According to r²SCAN+rVV10, a shorted capacitor of tetragonal (P4mm) KNbO3 (001) between Al(001) electrodes (16 cation planes thick, ending in NbO2 below and KO above, fcc Al strained to fit the film, abrupt single-domain model, polarized toward the top interface, at the interface that the polarization points toward) (remark: not checked against measurements; an electrode reconstructed) has an areal density of contacts from the film's O to the electrode's Al of 6.3 per nm², a shortest length of contacts from the film's O to the electrode's Al of 1.77 Å, a mean length of contacts from the film's O to the electrode's Al of 1.77 Å, an areal density of contacts from the film's K to the electrode's Al of 31.7 per nm², a shortest length of contacts from the film's K to the electrode's Al of 3.12 Å and a mean length of contacts from the film's K to the electrode's Al of 3.41 Å. According to r²SCAN+rVV10, a shorted capacitor of wurtzite Zn0.67Mg0.33O (0001) between Al(111) electrodes (8 cation planes thick, ordered alloy with zigzag chains of the rarer cation, fcc Al strained to fit the film, single domain, at the interface that the polarization points toward) (remark: not checked against measurements; an electrode reconstructed; an interface reacted) has an areal density of contacts from the film's O to the electrode's Al of 22.0 per nm², a shortest length of contacts from the film's O to the electrode's Al of 1.82 Å, a mean length of contacts from the film's O to the electrode's Al of 1.86 Å, an areal density of contacts from the film's Zn to the electrode's Al of 7.3 per nm², a shortest length of contacts from the film's Zn to the electrode's Al of 2.73 Å and a mean length of contacts from the film's Zn to the electrode's Al of 2.80 Å. At the r²SCAN+rVV10 level, a shorted capacitor of polar (Pca21) HfO2 (001) between Al(111) electrodes (8 cation planes thick, fcc Al strained to fit the film, abrupt single-domain model, polarization counted from cubic fluorite, at the interface that the polarization points toward) (remark: not checked against measurements; the electrode is strained by up to 7.3%) shows an areal density of contacts from the film's O to the electrode's Al of 7.6 per nm², a shortest length of contacts from the film's O to the electrode's Al of 1.89 Å, a mean length of contacts from the film's O to the electrode's Al of 1.89 Å, an areal density of contacts from the film's Hf to the electrode's Al of 30.6 per nm², a shortest length of contacts from the film's Hf to the electrode's Al of 2.92 Å and a mean length of contacts from the film's Hf to the electrode's Al of 3.08 Å. At the r²SCAN+rVV10 level, a polar tetragonal (P4mm) BaTiO3(001) slab between the (001) faces of two short-circuited aluminum electrodes (17 cation planes thick, ending in BaO, fcc Al strained to fit the film, abrupt single-domain model, at the interface that the polarization points toward) (remark: not checked against measurements; an electrode reconstructed) shows an areal density of contacts from the film's O to the electrode's Al of 6.4 per nm², a shortest length of contacts from the film's O to the electrode's Al of 1.78 Å, a mean length of contacts from the film's O to the electrode's Al of 1.78 Å, an areal density of contacts from the film's Ba to the electrode's Al of 31.8 per nm², a shortest length of contacts from the film's Ba to the electrode's Al of 3.32 Å and a mean length of contacts from the film's Ba to the electrode's Al of 3.57 Å. At the r²SCAN+rVV10 level, ferroelectric orthorhombic (Pca2_1) ZrO2(001) sandwiched between NiAl(110) electrodes under short-circuit conditions (8 cation planes thick, CsCl-type NiAl strained to fit the film, abrupt single-domain model, polarization counted from cubic fluorite, at the interface that the polarization points toward) (remark: not checked against measurements; the electrode is strained by up to 7.8%; an electrode reconstructed; the film reconstructed here) shows an areal density of contacts from the film's O to the electrode's Al of 8.8 per nm², a shortest length of contacts from the film's O to the electrode's Al of 1.83 Å, a mean length of contacts from the film's O to the electrode's Al of 1.89 Å, an areal density of contacts from the film's O to the electrode's Ni of 1.3 per nm², a shortest length of contacts from the film's O to the electrode's Ni of 2.23 Å and a mean length of contacts from the film's O to the electrode's Ni of 2.23 Å. According to r²SCAN+rVV10, a shorted capacitor of polar (Pca21) Hf0.5Zr0.5O2 (001) between RuAl(110) electrodes (8 cation planes thick, ordered alloy, CsCl-type RuAl strained to fit the film, abrupt single-domain model, polarization counted from cubic fluorite, at the interface that the polarization points away from) (remark: not checked against measurements) has an areal density of contacts from the film's O to the electrode's Al of 7.6 per nm², a shortest length of contacts from the film's O to the electrode's Al of 1.83 Å, a mean length of contacts from the film's O to the electrode's Al of 1.86 Å, an areal density of contacts from the film's O to the electrode's Ru of 11.4 per nm², a shortest length of contacts from the film's O to the electrode's Ru of 2.14 Å and a mean length of contacts from the film's O to the electrode's Ru of 2.22 Å. According to r²SCAN+rVV10, a shorted capacitor of polar (Pca21) ZrO2 (001) between Al(111) electrodes (8 cation planes thick, fcc Al strained to fit the film, abrupt single-domain model, polarization counted from cubic fluorite, at the interface that the polarization points toward) (remark: not checked against measurements; the electrode is strained by up to 6.5%) has an areal density of contacts from the film's O to the electrode's Al of 7.5 per nm², a shortest length of contacts from the film's O to the electrode's Al of 1.87 Å, a mean length of contacts from the film's O to the electrode's Al of 1.87 Å, an areal density of contacts from the film's Zr to the electrode's Al of 30.0 per nm², a shortest length of contacts from the film's Zr to the electrode's Al of 2.93 Å and a mean length of contacts from the film's Zr to the electrode's Al of 3.09 Å.